tetragonal Ti2TaO6 (space group #136), neutral vacant O site, O-rich by r²SCAN => defect formation energy 6.25 eV
monoclinic Ge5Te7 (space group #12) by r2SCAN+rVV10 => volume 28.6 Å³ per atom
monoclinic Na3TlBr6 (space group #14) by derived from HSE06, and from the study of self-trapping (r2SCAN+rVV10, with the carrier's self-interaction removed) => calculated band gap less the depth of the self-trapped hole's level 0.78 eV
hexagonal Sc5Ge3 (space group #193), (10-10) face by r2SCAN+rVV10 => surface energy 1.76 J/m²
cubic Ti6AlSb (space group #200) by r²SCAN => net moment 0.88 μB per atom
monoclinic Ni2Sb3Te (space group #6) by r²SCAN => density 7.82 g/cm³, energy above competing phases 14 meV/atom, cohesive energy 3.39 eV/atom, states at Fermi level 0.42 per eV per atom
orthorhombic Gd2Ni2In (space group #65) by r²SCAN => density 8.76 g/cm³, energy above competing phases -22 meV/atom, cohesive energy 4.43 eV/atom, states at Fermi level 0.60 per eV per atom
orthorhombic LaAu (space group #63) by r2SCAN+rVV10 => net moment 0.00 μB per atom
trigonal Na2BaMnV2O8 (space group #147) by r2SCAN+U (remark: the magnetic order is undecided) => net moment 0.36 μB per atom
YMgIr (space group Pnma) by r²SCAN => volume 20.4 Å³ per atom
MgHg4Te5 (space group I-4) by the study of doping limits (r2SCAN, against HSE06's band edges) => p-type doping limit above the valence-band top -0.07 eV, n-type doping limit below the conduction-band bottom -0.45 eV
monoclinic PbHg8Zn7O16 (space group #12) by r2SCANh => density 9.31 g/cm³, energy above competing phases 90 meV/atom
orthorhombic Mg2GaPN4 (space group #31) by HSE => calculated least direct gap 4.05 eV, calculated band gap with spin-orbit coupling 4.05 eV
rhombohedral K3CuS2 (space group #167) by HSE => net moment 0.00 μB per atom
rhombohedral ZnMnTe2 (space group #160) by r2SCAN+rVV10 => bulk modulus 47 GPa
rhombohedral La6NbO12 (space group #148) by r2SCAN+rVV10 => surface energy of the lowest termination of the easiest face 0.59 J/m²
triclinic InGa2AlO6 (space group #2) by HSE => calculated least direct gap 4.17 eV, density 5.66 g/cm³, energy above competing phases 40 meV/atom
orthorhombic In4As3P (space group #25), Sn substituting for In by a hydrogen-like model (on r2SCAN+rVV10's band mass) (remark: a hydrogen-like estimate) => defect's deepest level by HSE06, from the nearer band edge 0.00 eV, Sn's donor level below the conduction-band bottom, by HSE06 0.00 eV
monoclinic Bi2In4Se9 (space group #11), (201) face by r2SCAN+rVV10 (remark: perhaps lowered by a distortion) => surface energy 0.42 J/m²
FeTaSe3 (space group P21/m) by r2SCAN+rVV10 => exfoliation energy 20.62 meV/Å²
cubic ScMg2Ag (space group #225) by r²SCAN => shear modulus 33 GPa, Young's modulus 82 GPa
rhombohedral U2Ir3Al (space group #166) by r²SCAN => shear modulus 82 GPa, Young's modulus 216 GPa
orthorhombic Hf3CN2 (space group #71), isolated Rh solute atom by r²SCAN => heat of solution of Rh 1.79 eV, heat of solution of Rh at saturation 2.30 eV, change of volume by one atom of Rh 3.2 Å³
cubic Laves phase TmIr2, (110) face by r²SCAN => surface energy 2.33 J/m²